1. ZrO2 + 6.25 at.% In (cation basis), orthorhombic Pbca, antipolar, with 1.56% of O sites empty to balance the dopant charge, clamped to the polar phase's (001) plane at +2% biaxial strain, in its own lowest orientation, one quasi-random Zr30In2O63 cell: r2SCAN (remark: not checked against measurements) total energy difference with respect to the Pca2_1 ferroelectric film -13.2 meV per formula unit
2. HfO2 (polar orthorhombic, Pca2_1) co-doped with La on 3.12% and Y on 3.12% of cation sites, with charge-compensating vacancies on 1.56% of the O sublattice, stress-free, one quasi-random Hf30LaYO63 cell: LDA (remark: not checked against measurements) mean electronic dielectric constant 5.12
3. H2O* decomposition to OH* and H* on the (211) face of rhodium carrying 1.7 acetylacetonate groups per square nanometer, 1.78 nm² cell, acac: acetylacetonate: r2SCAN+rVV10//rev-vdW-DF2 (remark: the same calculation in rev-vdW-DF2 missed its lab check on clean surfaces' barriers; the slab's lower magnetic state isn't used) Ea from the adsorbed reactant 0.96 eV, reverse reaction barrier with respect to separately adsorbed products 1.30 eV
4. glassy Ga2O3, O atom (neighbours Ga at 1.91 Å (which has 4 O), Ga at 1.93 Å (5 O), Ga at 2.24 Å (5 O), Ga at 2.27 Å (5 O); 1.55 Å from the defect) at an O vacancy (charge +2; the missing O was bonded to 3 Ga; nearest metals Ga at 1.7 Å, Ga at 2.0 Å, Ga at 2.8 Å, Ga at 3.3 Å and Ga at 3.3 Å), 1 eV broadening, energy scale calibrated to ZnO's measured peak: r2SCAN with half a core hole (remark: not checked against measurements; a learned potential made the glass; includes a lasting rearrangement of the glass) O K-edge absorption cross section at the 1st of 2 peaks 1.46 Mb, σ_abs at O K-edge peak 2 of 2 1.24 Mb
5. single Mo atom on freestanding 1T-PtS2 monolayer with two S vacancies at nearest sites on opposite faces: RPBE on r2SCAN+rVV10 geometries (remark: the same calculation in r2SCAN+rVV10 missed its lab check; the empty opening is metastable; at its deepest site the atom has taken the place of one Pt, which it pushed off; a lower state that displaces an atom of the sheet isn't counted) binding energy at the most stable site, relative to the free atom (positive = bound) 4.10 eV, energy relative to an adatom on the pristine sheet at its deepest site -2.30 eV
6. first transition state in the aqueous oxidation of the Si-Si bond of Si(OH)3-SiH2PH2 (a cluster model of phosphorus-doped silicon) by H2O2, 3 further explicit waters, etchant at 1 mol/L, multistep oxidation; at this point: Si-O forms and H transfer: B3LYP-D4/C-PCM length of the Si–Si bond to the leaving group 2.350 Å, absolute value of the imaginary frequency 380 1/cm, internuclear distance of the nascent Si–O bond 1.968 Å, attack angle relative to the bond to the leaving group 88 degrees
7. zinc-blende BP [F-43m], interstitial Ti, charge +1, 3 unpaired electrons, no free-carrier scattering, 1e20 defects/cm³: PBEsol (partly with r2SCAN force constants) + T-matrix and Boltzmann transport (remark: the same calculation in r2SCAN missed its lab check on dopants that give free carriers; leaves out scattering by the defect's spin or reorientation) average phonon-defect scattering rate at 1.5 THz due to force-constant changes only 0.039 ns⁻¹, average phonon-defect scattering rate at 2 THz due to force-constant changes only 0.13 ns⁻¹, average phonon-defect scattering rate at 3 THz due to force-constant changes only 0.69 ns⁻¹, average phonon-defect scattering rate at 4 THz due to force-constant changes only 2.4 ns⁻¹, average phonon-defect scattering rate at 6 THz due to force-constant changes only 26 ns⁻¹, average phonon-defect scattering rate at 8 THz due to force-constant changes only 130 ns⁻¹
8. α-cristobalite SiO2(101) with a single-silanol density of 4.9 nm⁻², reaction O-Ta(NMe2)2(OH)2* + H2O → O-Ta(NMe2)(OH)3* + HNMe2 (co-reactant's ligand exchange; following O-H* + Ta(NMe2)5 → O-Ta(NMe2)4* + HNMe2 and then O-Ta(NMe2)4* + H2O → O-Ta(NMe2)3(OH)* + HNMe2 and then O-Ta(NMe2)3(OH)* + H2O → O-Ta(NMe2)2(OH)2* + HNMe2; the grafted Ta is bonded to one O and one OH of the surface), 1.63 nm² cell: transition-state theory on r2SCAN+rVV10 (remark: this method missed its lab check on barriers; the products lie above the transition state) common logarithm of the reaction rate in s⁻¹ per open site under 1 Torr of reactant gas at 400 °C 5.0, lg(k/s⁻¹) for passage over the barrier from the adsorbed state at 100 °C 8.8, lg(k/s⁻¹) for passage over the barrier from the adsorbed state at 200 °C 9.5, lg(k/s⁻¹) for passage over the barrier from the adsorbed state at 300 °C 10.0, lg(k/s⁻¹) for passage over the barrier from the adsorbed state at 400 °C 10.4
9. interstitial H in amorphous Sn-Zn oxide (Sn:Zn = 1:1), mean over samples: HSE06 (relaxed in HSE06) (remark: a learned potential made the glass; not checked against measurements; the RPA puts such levels lower in energy; some of its traps are shallow in r2SCAN, and may ionise in a larger cell) EC − ε(+1/-1) with each charge state at its lowest-energy site -0.54 eV
10. zinc-blende GaP [F-43m], S on P's site next to a vacancy of Ga, charge -1, spin 1/2, about Cs symmetry, nucleus: S with 3 Ga at 2.34 to 2.35 Å, part of the defect, 3.77 Å from the atom with the most spin: r2SCAN on HSE06 geometries (remark: the isotropic part lacks core polarization) ³³S Fermi contact hyperfine coupling -0.43 MHz, ³³S axial hyperfine coupling constant b (where A∥ = a + 2b) 0.35 MHz
11. V_O–F complex near the a-Al2O3/β-Ga2O3(-201) interface, 1.1 Å into the β-Ga2O3 from interface 1: r2SCAN (remark: one site in one model; not checked against measurements) binding energy (positive if bound) relative to interstitial F 4.5 Å into the β-Ga2O3 (Fermi level at the VBM of β-Ga2O3) 5.05 eV
12. monoclinic ordered Ga0.125Al0.875N [Cm], Li on the Ga site (Li_Ga), an ordered alloy, with the pure elements as reservoirs: HSE06 (remark: not checked against measurements) charge-state -2 formation energy (EF at the VB maximum) 7.45 eV
13. gaseous Al2I6, from the crystal with space group P21/c, 2 formula units per primitive cell: rev-vdW-DF2 lowest harmonic frequency 9 1/cm
14. hydroxylated (-111) surface of monoclinic HfO2 with 2.3 terminal and 2.3 bridging OH groups per nm², Fe atom (in C4FeO4; bonded to 4 C, and to O of the surface) of the adsorbed product of the step Fe(CO)5 → Fe(CO)4* + CO, coverage 0.76 per nm²: PBEsol ΔSCF on r2SCAN+rVV10 geometries (remark: not checked against measurements; the product may have lower forms; less sure, as electrons probably drifted into a level that the hole pulls down; less sure for a transition metal in a compound) Fe 2p3/2 BE shift from Fe with 5 bonded C neighbors in Fe(CO)5 vapor -1.69 eV
15. the reaction Ti(CH3)2(Cp)* → Ti(CH3)(Cp)* + CH3* on Si-terminated TiSi(210) (axes b < c < a): rev-vdW-DF2 (remark: this method missed its lab check) Ea from the adsorbed reactant 0.50 eV
16. amorphous Ga-Zn oxide (Ga:Zn = 1:1), Zn atom (bonded to 4 O; 2.44 Å from the defect) at interstitial H (charge +1; as a hydroxyl; nearest metals Zn at 2.4 Å, Zn at 2.4 Å, Zn at 2.6 Å, Ga at 2.7 Å and Zn at 2.7 Å): r2SCAN (remark: such values missed their lab check; a learned potential made the glass; includes a lasting rearrangement of the glass) QCC C_Q for Zn-67 16.3 MHz, quadrupolar asymmetry 0.62
17. c-Si, Ni–N complex (Ni_i–N_Si), net spin 1 μB at charge 0 and 0 μB at charge -1: r2SCAN (remark: from an extrapolated curve; such barriers missed their lab check, and real ones can be far lower) height of the crossing point above the initial-state minimum in the configuration coordinate diagram, electron capture at q = 0 0.28 eV, classical hole capture barrier at charge -1 from the configuration coordinate diagram 0.14 eV
18. Si0.5Ge0.5(100) bearing OH at the Si end and H at the Ge end of each dimer, zigzagging along the dimer row, band of the O-H stretch of OH bonded to Si (3 modes per cell) at the reacting site before the step O-H* + MoO2Cl2 → O-MoO2Cl* + HCl, 1.2 nm² cell: PBEsol (remark: one random arrangement of the alloy) mean bond length ⟨r⟩ of the stretching bonds 0.973 Å
19. polar orthorhombic (Pca21) HfO2 with Al on 3.12% of the cation sites, Sc on 3.12% of the cation sites and compensating vacancies on 1.56% of the O sites, stress-free, one quasi-random Hf30AlScO63 cell, single domain, axis 1 the long one and 3 along the polarization as counted from fluorite: r2SCAN+rVV10 (remark: not checked against measurements) elastic stiffness C11 379 GPa, elastic stiffness C22 399 GPa, elastic stiffness C33 380 GPa, elastic stiffness C23 129 GPa, elastic stiffness C13 111 GPa, elastic stiffness C12 148 GPa
20. amorphous GaZnO_x (Ga/Zn = 5/1), O atom (bonded to 3 Ga; 3.81 Å from the defect) at an O vacancy (charge +2; the missing O was bonded to 3 Ga; nearest metals Ga at 2.3 Å, Ga at 2.3 Å, Ga at 2.9 Å, Ga at 3.0 Å and Zn at 3.3 Å): HSE06 on r2SCAN geometries (remark: such values missed their lab check; a learned potential made the glass; includes a lasting rearrangement of the glass) ¹⁷O quadrupolar coupling constant C_Q 7.02 MHz
21. reaction Al(CH3)* → Al* + CH3* on Al/Ni-terminated NiAl(110) precovered with 5.3 Al(CH3) per nm², 0.94 nm² cell: harmonic transition-state theory on r2SCAN+rVV10//rev-vdW-DF2 (remark: the same calculation in rev-vdW-DF2 missed its lab check on clean surfaces' barriers) log10 of the forward rate coefficient in s⁻¹ at 200 °C -10.1, log10 of the forward rate coefficient in s⁻¹ at 300 °C -6.2, log10 of the forward rate coefficient in s⁻¹ at 400 °C -3.4, log10 of the reverse rate coefficient in s⁻¹ per surface site at 300 °C, for unit coverages of the reacting species 7.9
22. zinc blende ZnO co-doped with 4.17% Na and 4.17% In on the cation sites, stress-free, one quasi-random Zn44Na2In2O48 cell: r2SCAN+rVV10 effective CN of Zn 4.0, average bond length lav of Zn 1.967 Å, effective CN of In 4.0, average bond length lav of In 2.059 Å, effective CN of Na 4.0, average bond length lav of Na 2.185 Å
23. amorphous In-Zn oxide (In:Zn = 2:1), O atom (neighbours Zn at 1.99 Å (which has 4 O), In at 2.03 Å (5 O), In at 2.09 Å (6 O), In at 2.23 Å (6 O)), defect-free, quenched sample 6, 1 eV broadening, energy scale calibrated to ZnO's measured peak: r2SCAN with half a core hole (remark: such values missed their lab check; a learned potential made the glass) O K-edge XANES onset energy at σ = 0.25 Mb 531.88 eV, O K-edge XAS centroid (528–548 eV) 538.96 eV, X-ray absorption peak energy Ep (O K edge, 1st of 3 peaks) 533.9 eV, O K-edge absorption peak energy (2nd of 3 peaks) 536.4 eV, energy position of peak 3 of 3 in the O K-edge absorption spectrum 539.5 eV
24. amorphous In-Ga-Zn oxide (In:Ga:Zn = 3:1:1), In atom (bonded to 5 O; 3.42 Å from the defect) at an O vacancy holding two H (charge +2; as one H on metal and a hydroxyl; the missing O was bonded to 1 In and 2 Ga; nearest metals Ga at 1.9 Å, Ga at 2.2 Å, In at 2.8 Å, In at 3.4 Å and In at 3.5 Å): LAK on r2SCAN geometries (remark: such values missed their lab check, which had only other elements; a learned potential made the glass) QCC C_Q for In-115 173 MHz
25. the aqueous cleavage of the Si-N bond of Si(NHSiH3)F2-NHSiH3 (a cluster model of silicon nitride) by water (helped by NH3), 3 further explicit waters, etchant at 1 mol/L, associative path: ωB97M-V/SMD//B3LYP-D4 (remark: this method missed its lab check) relative electronic energy of intermediate 3 (adduct, separated reactants as zero) -63.3 kJ mol⁻¹, electronic energy of the fourth transition state (Si–N bond breaking) with respect to the isolated reactants -58.9 kJ mol⁻¹, ΔE_elec of the product complex vs. separated reactants -116.0 kJ mol⁻¹
26. trigonal HfS2 [P-3m1], 1T polytype, in tension along [0001], other stresses relaxed: r2SCAN+rVV10 (remark: this method missed its lab check) tensile σ_ideal (first true-stress peak) 1.49 GPa, ratio of theoretical strength to Young's modulus (σth/E) 0.041
27. Si-Si cleavage by HF2⁻(aq) in silicon modeled as the SiH3-SiH3 cluster, no further explicit waters, etchant at 1 mol/L, associative path: PBE0-D3(BJ)/SMD//B3LYP-D4 (remark: this method missed its lab check; B3LYP-D4 and ωB97M-V disagree, so the saddle may be misplaced; with so few waters the barrier may be far off) Gibbs free energy barrier at 25 °C (largest rise from the reactants or any preceding minimum) 75.7 kJ mol⁻¹, base-10 logarithm of the per-bond Eyring rate in s⁻¹ at 25 °C and an etchant concentration of 1 mol L⁻¹ -0.5
28. Al/Nb-substituted BaZrO3 in the perovskite structure (1 Zr-site Al and 1 Zr-site Nb per 8 f.u.), lowest arrangement found, stress-free, space group Pm-3m: DD-PBE0 on r2SCAN+rVV10 geometries (remark: not checked against measurements) calculated bandgap 4.30 eV
29. Ir(111) with no preadsorbed species, band of the rock of CH3 bonded to Ir (2 modes per cell) at the reacting site after the step Pt(MeCp)Me3 → Pt(MeCp)Me2* + Me*, 1.0 nm² cell: rev-vdW-DF2 (remark: not checked against measurements; other bonds also changed, which the equation doesn't show; the product may have lower forms) surface-normal component of the infrared intensity per cell 0.6 km/mol
30. ZrN [Fm-3m], P migration by the interstitial mechanism, at rest P takes a site of N and pushes that atom out: r2SCAN+rVV10 on rescaled r2SCAN geometries (remark: not checked against measurements; the small cell strains the saddle, raising its energy) migration barrier for 3D diffusion without ZPE correction 2.96 eV, migration energy Em for three-dimensional diffusion including r2SCAN ZPE 2.93 eV
31. La2O3 with an amorphous structure, reaction La-O + H2O → La-OH + H-O of one molecule with one La-O bond, at the bond with the lowest transition state found: PBE0-D3(BJ) on r2SCAN+rVV10 geometries (remark: barely checked against measurements; a learned potential made the glass; probably about 0.2 eV too low, to judge by coupled cluster on molecules; the search is unsure in glasses with a metal; the molecule may have easier ways to react; the attacked bond doesn't fully break) activation energy Ea from the lowest-energy pre-reaction state at the bond 0.05 eV
32. 4H-SiC, complex formed by vanadium on the Si site and Cl on the C site, on the hexagonal site of C and the hexagonal site of Si, net spin 2 μB at charge 0 and 3 μB at charge -1, in a metastable form at charge 0: HISS (remark: the spin is unsure; depends on the cell's size; such values missed their lab check) classical (Franck-Condon) emission energy for radiative electron capture at charge 0 0.07 eV, vertical excitation energy from the defect level to the CBM, initial charge state -1 1.08 eV, vertical PL energy, valence band hole captured by the defect at q = -1 2.60 eV, vertical hole photoionization energy of the defect in charge state 0 3.61 eV